| Formula | Space group | Theory | ε_1 at 633 nm | Imaginary permittivity ε″ at 633 nm |
|---|---|---|---|---|
| Nb3CSe3 | P2_1/m | r²SCAN | 2.8 | 19 |
| Ca2Cu4As3P | P-4m2 | r²SCAN | 6.2 | 4.3 |
| YMgPd2In4 | Amm2 | r²SCAN | -4.1 | 20 |
| Ca2Rh4InGe3 | P-4m2 | r²SCAN | -6.4 | 16 |
| Sc5Ru4Zn | P4/mmm | r²SCAN | 5.0 | 11 |
| nickel zirconium tin selenide (NiZrSnSe3) | Cmcm | r²SCAN+rVV10 | 8.6 | 22 |
| intermetallic YMg2Ni2 | I4/mmm | r²SCAN | -8.6 | 18 |
| intermetallic MnNi3Ga2 | P4/mmm | r²SCAN | -2.7 | 11 |